{"compound": "a-InGaZnO₄ obtained at a quenching rate of 270 K ps⁻¹", "system": "O atom (of a hydroxyl; neighbours Zn at 1.86 Å (which has 3 O), Zn at 1.96 Å (5 O); H at 0.983 Å; 0.98 Å from the defect) at interstitial H (charge +1; as a hydroxyl; nearest metals Zn at 2.3 Å, Zn at 2.4 Å, Ga at 2.5 Å, Ga at 2.8 Å and In at 3.2 Å)", "method": "r2SCAN", "remark": "such values missed their lab check; a learned potential made the glass", "¹⁷O QCC (C_Q) [MHz]": 6.30, "quadrupolar asymmetry parameter ηQ": 0.34}